Calculated properties

monoclinic Mg₂ScSbN₄ (P2/c), Sc-site Zn (Zn_Sc) by the study of a defect in HSE06 (with r2SCAN+rVV10's lattice and size correction) => HSE06 donor charge transition level below the conduction band minimum 3.62 eV, acceptor transition level of the defect above the valence band maximum (HSE06) 0.19 eV, deepest defect level from the nearest band edge (HSE06) 0.19 eV
triclinic SrPb₂NdGaTi₃O₁₂ (P1), Ti-site Al (Al_Ti) by the study of a defect in HSE06 (on r2SCAN's structures) (remark: 4f levels left out) => HSE06 donor charge transition level below the conduction band minimum 3.40 eV, acceptor transition level of the defect above the valence band maximum (HSE06) 0.42 eV, deepest defect level from the nearest band edge (HSE06) 0.42 eV
orthorhombic LaOSe (Cmce), H in an interstitial position (Hᵢ) by the study of a defect in HSE06 (with r2SCAN's lattice and size correction) => HSE06 donor charge transition level below the conduction band minimum 0.77 eV, acceptor transition level of the defect above the valence band maximum (HSE06) 0.64 eV, deepest defect level from the nearest band edge (HSE06) 0.64 eV, HSE06 defect formation energy of interstitial hydrogen in the +1 charge state (Fermi level at the VBM, H₂ gas reservoir) 1.25 eV
triclinic MoSeCl (P1̄), H in an interstitial position (Hᵢ) by the study of a defect in HSE06 (with r2SCAN+rVV10's lattice and size correction) => HSE06 donor charge transition level below the conduction band minimum 0.97 eV, acceptor transition level of the defect above the valence band maximum (HSE06) 0.77 eV, deepest defect level from the nearest band edge (HSE06) 0.76 eV, HSE06 defect formation energy of interstitial hydrogen in the +1 charge state (Fermi level at the VBM, H₂ gas reservoir) 1.64 eV
monoclinic Al₃₄(NH)₄(NH₂)N₃₁ (Cm), missing N atom (v_N) by the study of a defect in HSE06 (on r2SCAN's structures) => HSE06 donor charge transition level below the conduction band minimum 1.57 eV, acceptor transition level of the defect above the valence band maximum (HSE06) 3.52 eV, HSE06-calculated depth of the deepest anion vacancy defect level, measured from the nearer of the VBM and CBM 1.57 eV
orthorhombic LiCaAs (Pnma), H in an interstitial position (Hᵢ) by the study of a defect in HSE06 (with r2SCAN+rVV10's lattice and size correction) => HSE06 donor charge transition level below the conduction band minimum 1.25 eV, acceptor transition level of the defect above the valence band maximum (HSE06) 0.55 eV, deepest defect level from the nearest band edge (HSE06) 0.55 eV, HSE06 defect formation energy of interstitial hydrogen in the +1 charge state (Fermi level at the VBM, H₂ gas reservoir) 1.07 eV
cubic Be₂C (Fm3̄m), H in an interstitial position (Hᵢ) by the study of a defect in HSE06 (with r2SCAN's lattice and size correction) => HSE06 donor charge transition level below the conduction band minimum 0.44 eV, acceptor transition level of the defect above the valence band maximum (HSE06) 1.48 eV, deepest defect level from the nearest band edge (HSE06) 0.44 eV, HSE06 defect formation energy of interstitial hydrogen in the +1 charge state (Fermi level at the VBM, H₂ gas reservoir) 2.18 eV
LiMgN (Pnma), C on N's site by the study of a defect in HSE06 (with r2SCAN's lattice and size correction) => HSE06 donor charge transition level below the conduction band minimum 2.79 eV, acceptor transition level of the defect above the valence band maximum (HSE06) 1.53 eV, deepest defect level from the nearest band edge (HSE06) 1.53 eV
monoclinic LiCuCdSiSe₂S₂ (Pc), missing S atom (v_S) by the study of a defect in HSE06 (with r2SCAN+rVV10's lattice and size correction) => HSE06 donor charge transition level below the conduction band minimum 1.81 eV, acceptor transition level of the defect above the valence band maximum (HSE06) 1.97 eV, HSE06-calculated depth of the deepest anion vacancy defect level, measured from the nearer of the VBM and CBM 0.59 eV
tetragonal SrPbW₂O₈ (I4̄), Sr-site La (La_Sr) by the study of a defect in HSE06 (with r2SCAN+rVV10's lattice and size correction) => HSE06 donor charge transition level below the conduction band minimum 0.65 eV, deepest defect level from the nearest band edge (HSE06) 0.65 eV
trigonal Ba₂Sr₄Al₃Sb₃O₁₈ (P3̄m1), missing O atom (v_O) by the study of a defect in HSE06 (with r2SCAN's lattice and size correction) => HSE06 donor charge transition level below the conduction band minimum 1.67 eV, HSE06-calculated depth of the deepest anion vacancy defect level, measured from the nearer of the VBM and CBM 1.67 eV
monoclinic AlTe (C2/m), Te-site Sb (Sb_Te) by the study of a defect in HSE06 (with r2SCAN+rVV10's lattice and size correction) => HSE06 donor charge transition level below the conduction band minimum 2.16 eV, acceptor transition level of the defect above the valence band maximum (HSE06) 0.60 eV, deepest defect level from the nearest band edge (HSE06) 0.60 eV